Relaxed structures from a DFT study of interstitial Ni at the Ga core of the Frank partial of vacancy type in GaAs (F-43m)

They can include metastable forms and reference structures, such as a clean host or a free molecule. Learned potentials proposed many of the starting structures, and made any amorphous part.

The defect in the dipole's cell (As308Ga308Ni), relaxed in r2SCAN:
617
Lattice="21.3215 -21.2769 -1.8854 20.0624 21.2769 1.9412 0 0 16.0337" pbc="T T T"
As 23.972 -11.867 0.049
Ga 26.29 -11.029 0.027
As 26.295 -8.569 0.031
Ga 28.542 -7.598 0.005
As 33.076 -7.462 0.032
Ga 7.864 -6.643 0.043
As 28.524 -5.185 0.025
Ga 24.006 -4.535 0.042
As 7.914 -4.173 0.031
As 35.288 -3.739 0.048
Ga 10.277 -3.619 -0.032
Ga 3.355 -2.957 0.03
Ga 29.671 -1.683 0.003
As 3.499 -0.471 0.042
As 37.719 -0.355 0.048
As 19.11 -18.34 0.091
Ga 21.496 -17.576 0.093
As 21.585 -15.113 0.072
Ga 23.942 -14.331 0.059
Ga 16.95 -14.097 0.076
As 17.003 -11.634 0.07
Ga 19.348 -10.945 0.064
Ga 12.427 -10.406 0.077
As 19.379 -8.497 0.062
As 12.444 -7.951 0.089
Ga 21.701 -7.751 0.052
Ga 14.812 -7.392 0.059
Ga 35.278 -6.267 0.051
As 21.708 -5.308 0.052
As 14.844 -4.96 0.061
Ga 17.189 -4.329 0.066
Ga 30.584 -3.891 0.051
Ga 37.644 -2.852 0.055
As 24.057 -2.104 0.056
As 17.237 -1.911 0.089
Ga 19.549 -1.173 0.069
Ga 26.314 -1.231 0.06
Ga 12.699 -0.596 0.094
Ga 14.95 2.115 0.216
As 12.594 1.736 0.868
Ga 9.472 7.572 1.785
As 7.359 6.187 1.937
As 14.093 7.653 1.923
As 9.534 10.03 1.874
As 16.308 11.024 1.949
Ga 11.689 11.328 1.911
Ga 27.46 -14.284 2.034
As 27.474 -11.782 2.038
Ga 29.687 -10.618 2.013
As 29.761 -8.155 2.029
Ga 25.155 -7.755 2.039
Ga 31.903 -6.8 2.045
As 25.157 -5.304 2.04
Ga 27.415 -4.363 2.028
As 4.506 -3.837 2.032
Ga 6.894 -3.167 2.033
As 27.746 -1.936 2.017
As 7.173 -0.653 2.022
As 34.1 -0.318 2.045
Ga 4.815 0.319 2.02
As 4.969 2.821 2.01
As 32.167 3.486 2.028
Ga 7.375 3.61 2.017
Ga 34.552 4.039 2.025
As 25.294 4.368 2.028
As 18.533 4.523 2.043
Ga 27.647 4.903 2.008
Ga 20.821 5.304 2.027
As 34.655 6.523 2.013
As 27.725 7.342 1.999
As 20.843 7.743 1.992
Ga 30.099 7.861 2.008
Ga 23.157 8.479 1.996
Ga 16.337 8.582 1.962
As 30.122 10.318 1.999
As 23.187 10.923 1.981
Ga 25.527 11.6 1.988
Ga 18.613 11.865 1.964
As 25.563 14.048 1.977
As 18.639 14.321 1.954
Ga 20.978 15.104 1.965
As 21.047 17.564 1.958
As 22.682 -18.405 2.102
Ga 17.943 -17.487 2.095
As 25.119 -15.143 2.066
As 18.065 -15.009 2.08
Ga 20.426 -14.273 2.077
As 20.482 -11.81 2.067
As 13.547 -11.336 2.071
Ga 22.818 -11.038 2.056
Ga 15.899 -10.715 2.074
As 22.845 -8.58 2.053
As 15.922 -8.266 2.074
As 8.957 -7.569 2.054
Ga 18.269 -7.622 2.067
Ga 11.307 -6.966 2.063
As 18.293 -5.186 2.071
As 11.322 -4.482 2.069
Ga 20.607 -4.453 2.06
As 31.908 -4.295 2.052
Ga 13.73 -4.116 2.066
Ga 34.066 -2.955 2.051
As 20.666 -2.017 2.069
As 13.7 -1.72 2.075
Ga 22.966 -1.247 2.062
Ga 16.077 -1.077 2.081
Ga 38.957 0.456 2.051
Ga 31.946 1.003 2.092
As 22.966 1.181 2.054
As 16.249 1.314 2.091
Ga 25.266 1.965 2.055
Ga 18.515 2.093 2.062
Ga 13.992 5.26 2.126
As 11.567 4.746 2.536
As 12.738 1.497 3.384
As 10.848 6.885 3.661
Ga 12.898 8.277 3.905
As 12.893 10.709 3.924
As 15.152 14.247 3.943
As 17.507 17.598 3.948
As 19.974 20.877 3.948
Ga 26.277 -11.034 4.044
As 26.284 -8.574 4.046
As 12.447 -7.938 4.045
Ga 28.516 -7.576 4.027
As 33.082 -7.478 4.047
As 28.501 -5.179 4.036
Ga 24.014 -4.539 4.048
Ga 30.56 -3.879 4.039
Ga 3.356 -2.96 4.028
Ga 29.537 -1.702 3.998
Ga 26.375 -1.238 4.03
As 3.504 -0.475 3.999
Ga 1.167 0.399 3.995
As 30.534 0.496 4.041
Ga 35.377 0.516 4.045
As 26.394 1.146 4.047
Ga 15.034 2.11 4.026
As 8.551 2.614 4.045
As 35.623 3.049 4.034
Ga 3.75 3.655 3.995
As 28.737 4.115 4.041
As 21.91 4.455 4.039
Ga 31.124 4.482 4.043
Ga 24.216 5.198 4.048
Ga 17.428 5.346 4.045
As 31.211 6.939 4.018
Ga 33.575 7.482 4.02
As 24.268 7.625 4.003
As 17.438 7.779 3.986
Ga 26.611 8.266 3.984
Ga 19.733 8.586 3.997
As 26.642 10.702 3.984
As 19.749 11.034 3.974
Ga 29.014 11.248 3.999
Ga 15.132 11.769 3.952
Ga 22.075 11.797 3.982
As 22.121 14.253 3.972
Ga 24.475 14.966 3.983
Ga 17.469 15.128 3.956
Ga 19.875 18.4 3.957
As 19.112 -18.342 4.102
Ga 21.498 -17.58 4.106
As 21.583 -15.116 4.085
Ga 23.939 -14.337 4.074
Ga 16.946 -14.104 4.082
As 23.963 -11.872 4.063
As 17.002 -11.64 4.075
Ga 19.348 -10.947 4.072
Ga 12.436 -10.392 4.06
As 19.382 -8.498 4.069
Ga 21.705 -7.752 4.059
Ga 14.812 -7.371 4.084
Ga 7.857 -6.638 4.059
Ga 35.28 -6.271 4.059
As 21.713 -5.307 4.061
As 14.836 -4.934 4.094
Ga 17.186 -4.325 4.076
As 7.899 -4.165 4.063
As 35.291 -3.742 4.054
Ga 37.646 -2.852 4.064
As 24.102 -2.106 4.053
As 17.234 -1.906 4.069
Ga 19.544 -1.165 4.062
Ga 12.701 -0.788 4.133
As 37.722 -0.355 4.056
Ga 8.245 0.112 4.147
As 19.548 1.265 4.095
Ga 21.845 2.022 4.056
As 15.167 4.502 4.086
Ga 10.266 -3.644 4.176
Ga 11.024 3.092 4.25
As 10.347 -1.224 4.815
Ga 28.609 1.827 4.799
Ga 9.558 7.329 5.786
As 9.597 9.878 5.831
As 7.347 6.15 5.9
As 13.994 7.521 5.937
Ga 11.689 11.304 5.928
Ga 27.494 -14.307 6.047
As 27.489 -11.799 6.036
Ga 29.717 -10.663 5.957
As 29.775 -8.184 6.004
Ga 31.895 -6.783 6.038
Ga 27.415 -4.37 6.046
As 31.892 -4.269 6.045
As 4.47 -3.852 6.041
As 27.749 -1.942 6.046
As 34.132 -0.337 6.049
Ga 4.666 0.34 6.03
Ga 31.935 0.869 6.04
Ga 25.22 1.907 6.039
As 4.951 2.823 5.999
As 32.156 3.411 6.03
Ga 7.374 3.602 6.017
Ga 34.529 4.023 6.034
As 25.339 4.339 6.028
Ga 27.668 5.058 6.025
Ga 20.803 5.296 6.042
As 34.651 6.511 6.026
As 27.71 7.455 6.012
As 20.855 7.737 5.998
Ga 30.105 7.885 6.015
Ga 16.249 8.513 5.98
Ga 23.166 8.485 6.003
As 30.131 10.337 6.007
As 23.187 10.925 5.989
As 16.284 10.977 5.961
Ga 25.534 11.578 5.996
Ga 18.592 11.842 5.974
As 25.562 14.033 5.99
As 18.63 14.305 5.963
Ga 20.971 15.095 5.972
As 21.046 17.558 5.962
As 22.694 -18.404 6.114
Ga 17.94 -17.487 6.101
As 25.137 -15.145 6.075
As 18.062 -15.007 6.09
Ga 20.422 -14.273 6.086
As 20.479 -11.81 6.077
As 13.537 -11.315 6.077
Ga 22.813 -11.037 6.067
Ga 15.898 -10.728 6.079
As 22.842 -8.579 6.064
As 15.924 -8.284 6.076
Ga 25.151 -7.754 6.051
As 8.971 -7.576 6.061
Ga 18.268 -7.626 6.074
Ga 11.356 -7.094 6.077
As 25.155 -5.304 6.054
As 18.29 -5.192 6.076
As 11.407 -4.666 6.083
Ga 20.603 -4.457 6.065
Ga 13.742 -4.012 6.1
Ga 6.836 -3.168 6.064
Ga 34.074 -2.955 6.054
As 20.657 -2.023 6.067
As 13.846 -1.568 6.142
Ga 22.97 -1.257 6.055
Ga 16.192 -1.033 6.087
As 6.922 -0.637 6.084
Ga 38.972 0.454 6.059
As 22.937 1.17 6.05
As 16.044 1.369 6.133
Ga 18.374 2.111 6.079
As 18.503 4.537 6.07
Ga 13.895 5.073 6.072
As 12.105 3.431 6.383
As 10.377 -1.189 7.342
Ga 28.609 1.828 7.274
As 10.704 6.862 7.842
Ga 12.832 8.194 7.936
As 12.88 10.654 7.935
Ga 26.289 -11.034 8.045
As 26.293 -8.577 8.049
Ga 28.54 -7.609 8.024
As 33.077 -7.465 8.043
As 28.515 -5.201 8.04
As 7.914 -4.173 8.049
Ga 10.276 -3.619 7.985
Ga 3.355 -2.957 8.047
Ga 8.331 0.208 7.963
Ga 1.165 0.4 8.036
As 30.532 0.496 8.036
As 26.394 1.151 8.033
As 19.554 1.259 8.049
Ga 21.849 2.019 8.049
As 8.584 2.822 8.045
As 35.623 3.046 8.037
Ga 3.77 3.655 8.005
As 28.736 4.121 8.014
As 21.917 4.453 8.038
Ga 31.124 4.484 8.013
Ga 24.221 5.196 8.01
As 31.211 6.941 8.017
Ga 33.572 7.497 8.023
As 24.266 7.624 8.011
As 17.446 7.779 7.981
Ga 26.609 8.263 8.037
Ga 19.739 8.584 7.992
As 26.639 10.698 8.014
As 19.749 11.031 7.981
Ga 29.009 11.245 8.01
Ga 15.113 11.752 7.957
Ga 22.073 11.792 7.991
As 15.149 14.238 7.951
As 22.112 14.247 7.981
Ga 24.461 14.955 7.987
Ga 17.467 15.125 7.963
As 17.512 17.597 7.955
Ga 19.884 18.402 7.965
As 20.003 20.88 7.956
As 19.109 -18.341 8.107
Ga 21.496 -17.576 8.11
As 21.585 -15.114 8.089
Ga 23.941 -14.333 8.076
Ga 16.95 -14.097 8.094
As 23.97 -11.87 8.066
As 17.003 -11.633 8.087
Ga 19.349 -10.945 8.081
Ga 12.427 -10.406 8.094
As 19.38 -8.496 8.079
As 12.444 -7.951 8.106
Ga 21.703 -7.75 8.069
Ga 14.812 -7.391 8.075
Ga 7.864 -6.643 8.06
Ga 35.279 -6.269 8.066
As 21.71 -5.305 8.069
As 14.844 -4.96 8.077
Ga 24.01 -4.537 8.058
Ga 17.189 -4.329 8.083
Ga 30.562 -3.882 8.053
As 35.291 -3.741 8.061
Ga 37.647 -2.853 8.07
As 24.1 -2.104 8.055
As 17.233 -1.911 8.102
Ga 29.538 -1.704 8.074
Ga 19.544 -1.172 8.078
Ga 26.372 -1.233 8.054
Ga 12.696 -0.596 8.112
As 3.499 -0.471 8.059
As 37.723 -0.356 8.063
Ga 35.378 0.514 8.053
As 15.107 4.519 8.117
Ga 17.382 5.349 8.079
Ga 14.946 2.116 8.233
Ga 10.728 4.355 8.16
As 12.592 1.736 8.889
Ga 9.472 7.571 9.802
As 14.093 7.651 9.941
As 9.533 10.029 9.892
Ga 11.689 11.326 9.925
Ga 29.687 -10.618 10.032
As 29.761 -8.155 10.049
Ga 27.415 -4.363 10.041
As 31.909 -4.296 10.044
As 4.506 -3.836 10.049
Ga 22.965 -1.247 10.049
As 7.173 -0.653 10.04
Ga 4.814 0.319 10.038
Ga 31.946 1.003 9.985
Ga 25.266 1.965 10.026
As 4.969 2.821 10.027
As 32.167 3.486 10.031
Ga 7.375 3.61 10.034
Ga 34.552 4.038 10.038
As 25.293 4.367 10.034
Ga 27.646 4.904 10.048
Ga 20.82 5.304 10.041
As 7.359 6.187 9.955
As 34.655 6.523 10.029
As 27.725 7.342 10.027
As 20.843 7.742 10.009
Ga 30.099 7.861 10.023
Ga 23.157 8.479 10.013
Ga 16.337 8.581 9.98
As 30.122 10.318 10.015
As 23.187 10.922 9.999
As 16.309 11.023 9.967
Ga 25.527 11.6 10.006
Ga 18.613 11.865 9.981
As 25.562 14.049 9.995
As 18.64 14.321 9.972
Ga 20.979 15.104 9.983
As 21.047 17.564 9.976
As 22.682 -18.405 10.119
Ga 17.943 -17.488 10.11
As 25.119 -15.143 10.084
As 18.065 -15.009 10.097
Ga 20.427 -14.273 10.094
Ga 27.46 -14.284 10.052
As 20.482 -11.81 10.084
As 27.474 -11.782 10.057
As 13.543 -11.341 10.087
Ga 22.818 -11.038 10.073
Ga 15.897 -10.718 10.09
As 22.845 -8.58 10.07
As 15.92 -8.268 10.091
Ga 25.155 -7.755 10.057
As 8.957 -7.571 10.072
Ga 18.268 -7.623 10.084
Ga 11.306 -6.967 10.08
Ga 31.904 -6.801 10.051
As 25.157 -5.304 10.059
As 18.292 -5.187 10.087
As 11.322 -4.483 10.086
Ga 20.606 -4.454 10.076
Ga 13.73 -4.116 10.083
Ga 6.894 -3.167 10.051
Ga 34.066 -2.955 10.059
As 20.665 -2.017 10.07
As 27.746 -1.936 10.059
As 13.7 -1.721 10.091
Ga 16.076 -1.077 10.096
As 34.099 -0.318 10.052
Ga 38.957 0.456 10.068
As 22.965 1.181 10.051
As 16.249 1.314 10.107
Ga 18.515 2.093 10.077
As 18.533 4.523 10.059
Ga 13.992 5.258 10.144
As 11.567 4.745 10.553
As 12.739 1.497 11.403
As 10.848 6.884 11.678
Ga 12.897 8.276 11.922
As 12.893 10.708 11.939
Ga 28.518 -7.565 12.046
Ga 30.583 -3.887 12.039
Ga 3.355 -2.959 12.045
Ga 26.316 -1.238 12.025
As 3.504 -0.475 12.017
Ga 1.166 0.398 12.012
As 30.591 0.553 12.021
As 26.339 1.146 12.033
Ga 15.036 2.109 12.044
As 35.623 3.05 12.048
Ga 3.75 3.655 12.013
As 31.204 6.927 12.031
Ga 33.57 7.476 12.035
As 24.269 7.621 12.018
As 17.438 7.778 12.003
Ga 26.61 8.268 12.005
Ga 19.734 8.585 12.015
As 26.641 10.703 12.004
As 19.749 11.033 11.992
Ga 29.014 11.246 12.017
Ga 15.132 11.768 11.969
Ga 22.075 11.796 12
As 15.152 14.247 11.96
As 22.121 14.253 11.99
Ga 24.474 14.967 12
Ga 17.469 15.128 11.973
As 17.507 17.598 11.965
Ga 19.875 18.4 11.974
As 19.973 20.877 11.965
As 19.111 -18.341 12.119
Ga 21.497 -17.579 12.123
As 21.584 -15.115 12.101
Ga 23.939 -14.335 12.091
Ga 16.948 -14.101 12.099
As 23.965 -11.87 12.08
As 17.003 -11.638 12.092
Ga 26.278 -11.029 12.062
Ga 19.349 -10.947 12.089
Ga 12.433 -10.396 12.076
As 26.287 -8.567 12.065
As 19.38 -8.499 12.086
As 12.446 -7.941 12.061
Ga 21.703 -7.753 12.076
As 33.081 -7.475 12.058
Ga 14.81 -7.373 12.101
Ga 7.857 -6.639 12.076
Ga 35.279 -6.269 12.074
As 21.711 -5.31 12.078
As 28.512 -5.163 12.05
As 14.835 -4.936 12.11
Ga 24.01 -4.537 12.064
Ga 17.185 -4.326 12.093
As 7.899 -4.166 12.08
As 35.288 -3.74 12.067
Ga 37.644 -2.851 12.079
As 24.058 -2.107 12.052
As 17.237 -1.907 12.082
Ga 29.669 -1.681 12.071
Ga 19.548 -1.167 12.071
As 37.717 -0.354 12.071
Ga 35.37 0.518 12.058
As 19.551 1.263 12.107
Ga 21.849 2.018 12.063
As 8.552 2.614 12.062
As 28.735 4.075 12.082
As 15.168 4.501 12.104
As 21.908 4.452 12.052
Ga 31.121 4.467 12.055
Ga 24.214 5.191 12.058
Ga 17.429 5.345 12.062
Ga 10.266 -3.644 12.193
Ga 12.703 -0.788 12.151
Ga 8.246 0.112 12.165
Ga 11.024 3.092 12.268
As 10.348 -1.225 12.832
Ga 28.56 1.761 12.778
Ga 9.558 7.33 13.803
As 9.598 9.879 13.849
As 7.347 6.15 13.917
Ga 11.689 11.306 13.942
Ga 29.717 -10.661 13.974
As 29.776 -8.182 14.02
Ga 4.666 0.34 14.047
As 4.952 2.823 14.016
As 32.17 3.435 14.047
Ga 7.375 3.602 14.035
As 25.33 4.337 14.045
Ga 27.658 5.048 14.042
As 34.653 6.516 14.043
As 27.709 7.445 14.029
As 13.994 7.522 13.955
As 20.855 7.734 14.015
Ga 30.104 7.875 14.032
Ga 16.249 8.514 13.997
Ga 23.166 8.48 14.02
As 30.13 10.329 14.024
As 23.187 10.921 14.006
As 16.284 10.977 13.978
Ga 25.532 11.581 14.013
Ga 18.592 11.842 13.991
As 25.562 14.035 14.007
As 18.629 14.305 13.98
Ga 20.971 15.096 13.989
As 21.045 17.558 13.979
As 22.693 -18.404 14.131
Ga 17.941 -17.486 14.119
As 25.137 -15.144 14.092
As 18.063 -15.006 14.106
Ga 20.424 -14.27 14.103
Ga 27.494 -14.305 14.064
As 20.482 -11.806 14.094
As 27.49 -11.798 14.053
As 13.533 -11.32 14.094
Ga 22.817 -11.031 14.084
Ga 15.895 -10.731 14.096
As 22.848 -8.571 14.081
As 15.921 -8.287 14.093
Ga 25.157 -7.735 14.068
As 8.971 -7.577 14.077
Ga 18.266 -7.628 14.091
Ga 11.356 -7.095 14.093
Ga 31.899 -6.788 14.054
As 25.172 -5.277 14.07
As 18.287 -5.194 14.093
As 11.408 -4.667 14.1
Ga 20.6 -4.46 14.082
Ga 27.447 -4.341 14.062
As 31.897 -4.28 14.062
Ga 13.743 -4.013 14.117
As 4.47 -3.851 14.058
Ga 6.836 -3.168 14.081
Ga 34.069 -2.964 14.071
As 20.645 -2.026 14.084
As 27.58 -1.87 14.061
Ga 22.954 -1.259 14.071
Ga 16.198 -1.035 14.104
As 6.923 -0.637 14.1
Ni 29.312 -0.333 14.057
As 34.133 -0.34 14.066
Ga 38.967 0.454 14.076
Ga 31.97 0.911 14.057
As 22.926 1.167 14.067
Ga 25.206 1.908 14.056
Ga 18.381 2.108 14.096
Ga 34.543 4.032 14.051
As 18.504 4.534 14.087
Ga 13.896 5.074 14.089
Ga 20.804 5.292 14.059
As 13.85 -1.569 14.158
As 16.05 1.367 14.15
As 12.105 3.432 14.401
Ga 28.56 1.763 15.329
As 10.379 -1.189 15.358
As 10.704 6.863 15.859
Ga 8.332 0.208 15.98
Ga 3.77 3.656 16.022
As 28.734 4.081 16.007
Ga 31.122 4.469 16.034
Ga 24.219 5.19 16.034
As 31.204 6.929 16.038
Ga 33.566 7.49 16.041
As 24.267 7.62 16.029
As 17.446 7.778 15.998
Ga 12.831 8.198 15.952
Ga 26.608 8.265 16.049
Ga 19.739 8.583 16.008
As 12.878 10.659 15.951
As 26.638 10.699 16.028
As 19.749 11.03 15.997
Ga 29.009 11.243 16.026
Ga 15.112 11.754 15.973
Ga 22.073 11.792 16.007
As 15.146 14.24 15.968
As 22.111 14.246 15.997
Ga 24.461 14.956 16.004
Ga 17.465 15.126 15.98
As 17.509 17.599 15.972
Ga 19.881 18.403 15.982
As 19.999 20.881 15.973
Ga 1.164 0.4 16.052
Ga 35.371 0.516 16.073
As 30.589 0.555 16.091
As 26.339 1.151 16.08
As 19.558 1.258 16.071
Ga 21.854 2.016 16.075
As 8.584 2.822 16.062
As 35.623 3.048 16.057
As 21.916 4.45 16.058
As 15.108 4.519 16.133
Ga 17.384 5.348 16.096
Ga 10.728 4.357 16.177
